Computed values

a Ta2Se contact to 1L GeS was studied in r2SCAN+rVV10 with HSE06 band edges (remark: this method failed a lab check: a barrier's change between two contacts, against spectra), where its electron barrier equals 0.804 eV and its hole barrier equals 1.60 eV.
hexagonal Hf2S(0001) deposited on rhombohedral KHoS2(10-14), lattice match 2 was studied in r2SCAN+rVV10 with HSE06 band edges (remark: this method failed a lab check: a barrier's change between two metals on one substrate; 4f levels left out), where its electron barrier equals 0.343 eV and its hole barrier equals 2.84 eV.
cubic HfN(100) deposited on wurtz-stannite AgCd2GaS4(100) was studied in r2SCAN+rVV10 with HSE06 band edges (remark: this method failed a lab check: a barrier's change between two metals on one substrate), where its electron barrier equals 0.128 eV and its hole barrier equals 2.10 eV.
hexagonal NbN(10-11) deposited on trigonal CaMg2As2(0001) was studied in r2SCAN+rVV10 with HSE06 band edges (remark: this method failed a lab check: a barrier's change between two metals on one substrate), where its electron barrier equals 0.402 eV and its hole barrier equals 1.44 eV.
tetragonal Ti5Se4(100) deposited on sulvanite-type Cu3TaTe4(110) was studied in r2SCAN+rVV10 with HSE06 band edges (remark: this method failed a lab check: a barrier's change between two metals on one substrate), where its electron barrier equals 0.829 eV and its hole barrier equals 0.804 eV.
Within r2SCAN+rVV10 with HSE06 band edges, hexagonal VP(10-10) deposited on tetragonal AlGaAs2(100) [zincblende (110)] (remark: this method failed a lab check: a barrier's change between two metals on one substrate) is found to have an electron barrier of 0.990 eV and a hole barrier of 0.760 eV.
Within r2SCAN+rVV10 with HSE06 band edges, cubic TiN(100) deposited on wurtz-stannite Cu2CdSiS4(010) (remark: this method failed a lab check: a barrier's change between two metals on one substrate) is found to have an electron barrier of 0.355 eV and a hole barrier of 2.00 eV.
Within r2SCAN+rVV10 with HSE06 band edges, bcc Ta(110) deposited on orthorhombic BeSiN2(010) (remark: this method failed a lab check: a barrier's change between two metals on one substrate) is found to have an electron barrier of 2.85 eV and a hole barrier of 3.66 eV.
Within r2SCAN+rVV10 with HSE06 band edges, cubic VH2(110) deposited on rhombohedral Ba3W2O9(01-12) (remark: this method failed a lab check: a barrier's change between two metals on one substrate) is found to have an electron barrier of 0.654 eV and a hole barrier of 4.27 eV.
hexagonal NbSe2(0001) deposited on cubic HfPdSn(110) was studied in r2SCAN+rVV10 with HSE06 band edges (remark: this method failed a lab check: a barrier's change between two metals on one substrate), where its electron barrier equals 0.112 eV and its hole barrier equals 0.468 eV.
Within r2SCAN+rVV10 with HSE06 band edges, Fm-3m NbN(100) on P212121 BeO2H2(001) (remark: this method failed a lab check: a barrier's change between two metals on one substrate) is found to have an electron barrier of 1.57 eV and a hole barrier of 6.03 eV.
rhombohedral Ni3Se2(10-11) deposited on tetragonal LaOCl(001) was studied in r2SCAN+rVV10 with HSE06 band edges (remark: this method failed a lab check: a barrier's change between two metals on one substrate), where its electron barrier equals 1.85 eV and its hole barrier equals 3.75 eV.
tetragonal Mn3Ga(112) deposited on monoclinic CaGa4O7(100) was studied in r2SCAN+rVV10 with HSE06 band edges (remark: this method failed a lab check: a barrier's change between two metals on one substrate), where its electron barrier equals 0.195 eV and its hole barrier equals 4.29 eV.
Within r2SCAN+rVV10 with HSE06 band edges, CrB-type NiB(110) deposited on orthorhombic AlInN2(100) [wurtzite (11-20)] (remark: this method failed a lab check: a barrier's change between two metals on one substrate) is found to have an electron barrier of 0.323 eV and a hole barrier of 2.19 eV.
Pm-3n V3Sb(100) on Pnma GeS(001) was studied in r2SCAN+rVV10 with HSE06 band edges (remark: this method failed a lab check: a barrier's change between two metals on one substrate), where its electron barrier equals 1.14 eV and its hole barrier equals 0.549 eV.
In(101) on Sr-ended SrZrO3(101) (orthorhombic perovskite structure) was studied in r2SCAN+rVV10 with HSE06 band edges, where its electron barrier equals 1.52 eV.
tetragonal TiGa3(001) deposited on antifluorite K2S(111) was studied in r2SCAN+rVV10 with HSE06 band edges (remark: this method failed a lab check: a barrier's change between two metals on one substrate), where its electron barrier equals 1.46 eV and its hole barrier equals 1.90 eV.
Pt on InGaP2(110) was studied in r2SCAN with HSE06 band edges (remark: this method failed a lab check: a barrier's change between two contacts on one III–V crystal; this method failed a lab check: a barrier's change between two nitrides or other such compounds on Si or Ge), where its electron barrier equals 0.992 eV and its hole barrier equals 0.742 eV.
δ-Ni2Si(001) deposited on tetragonal SrHBr(001) was studied in r2SCAN+rVV10 with HSE06 band edges (remark: this method failed a lab check: a barrier's change between two metals on one substrate), where its electron barrier equals 1.84 eV and its hole barrier equals 2.94 eV.
Cmcm YSi(111) on Aem2 Bi2TeO5(100), fit 2 was studied in r2SCAN+rVV10 with HSE06 band edges (remark: this method failed a lab check: a barrier's change between two metals on one substrate), where its electron barrier equals 0.295 eV and its hole barrier equals 2.79 eV.
Within r2SCAN with HSE06 band edges, an IrGe/Ge(111) stack is found to have an electron barrier of 0.692 eV and a hole barrier of -0.0390 eV.
Within r2SCAN+rVV10 with HSE06 band edges, a Bi(0001) contact to 1L PtS2 (remark: this method failed a lab check: a barrier's change between two contacts, against spectra) is found to have an electron barrier of 0.492 eV and a hole barrier of 2.16 eV.
orthorhombic ScSi(001) deposited on rhombohedral AlF3(0001), lattice match 3 was studied in r2SCAN+rVV10 with HSE06 band edges (remark: this method failed a lab check: a barrier's change between two metals on one substrate), where its electron barrier equals 2.48 eV and its hole barrier equals 8.27 eV.
Within r2SCAN with HSE06 band edges, a NbSi2/CdSe(0001) stack (remark: this method failed a lab check: a barrier's change between two contacts on one III–V crystal; this method failed a lab check: a barrier's change between two nitrides or other such compounds on Si or Ge) is found to have an electron barrier of -0.275 eV and a hole barrier of 1.69 eV.
cubic RhSi(110) deposited on tetragonal ZnGeAs2(110) was studied in r2SCAN+rVV10 with HSE06 band edges (remark: this method failed a lab check: a barrier's change between two metals on one substrate), where its electron barrier equals 0.537 eV and its hole barrier equals 0.485 eV.
Os(0001)/Ga2O3(100) (β-gallia structure) was studied in r2SCAN+rVV10 with HSE06 band edges, where its electron barrier equals 0.329 eV.
Im-3m V(110) on P4/nmm AgLaOS(102) was studied in r2SCAN+rVV10 with HSE06 band edges (remark: this method failed a lab check: a barrier's change between two metals on one substrate), where its electron barrier equals 0.554 eV and its hole barrier equals 1.84 eV.
Within r2SCAN+rVV10 with HSE06 band edges, bcc Nb(110) deposited on orthorhombic CaSc2O4(001) (remark: this method failed a lab check: a barrier's change between two metals on one substrate) is found to have an electron barrier of 1.13 eV and a hole barrier of 4.06 eV.
rhombohedral Ni3S2(10-11) deposited on anti-Ruddlesden-Popper Ca4P2O(001) was studied in r2SCAN+rVV10 with HSE06 band edges (remark: this method failed a lab check: a barrier's change between two metals on one substrate), where its electron barrier equals 1.31 eV and its hole barrier equals 0.724 eV.
Within r2SCAN+rVV10 with HSE06 band edges, fcc Pd(110) deposited on orthorhombic NdRhO3(100) (remark: this method failed a lab check: a barrier's change between two metals on one substrate; 4f levels left out) is found to have an electron barrier of 1.18 eV and a hole barrier of 1.09 eV.
Within r2SCAN+rVV10 with HSE06 band edges, P63/mmc Zn(10-10) on P3221 SiO2(10-10) (remark: this method failed a lab check: a barrier's change between two metals on one substrate) is found to have an electron barrier of 3.82 eV and a hole barrier of 4.04 eV.
Within r2SCAN+rVV10 with HSE06 band edges, P63/mmc C(0001) on P312 SrGeTeO6(0001), fit 3 (remark: this method failed a lab check: a barrier's change between two metals on one substrate) is found to have an electron barrier of 3.96 eV and a hole barrier of 1.29 eV.